Calculated properties

- tetragonal Ti5Pt3 (P4/mmm, tetragonal): MS-B86bl (remark: doubtful: it includes the strain energy of another functional's geometry) formation energy -0.8 eV/atom
- hexagonal Y3PdIn5 (P-62m, hexagonal), -0.75% strain applied along the [1-100] axis: r2SCAN meta-GGA lattice constant a 7.413 angstrom, length of lattice vector c 4.504 angstrom, crystallographic density Dx 7.301 g/cm³, average nearest-neighbour interatomic distance 2.915 angstrom, shortest bond length from Y to its first coordination sphere 2.994 angstrom, distance from Y to its farthest first-shell neighbor 3.498 angstrom
- orthorhombic La4SSe5 (Immm, orthorhombic): DFT (PBEsol) mean atomic volume 30 Å3/atom
- trigonal Ti2SnS3Se3 (P3m1, trigonal): rev-vdW-DF2 formation energy -1.0 eV/atom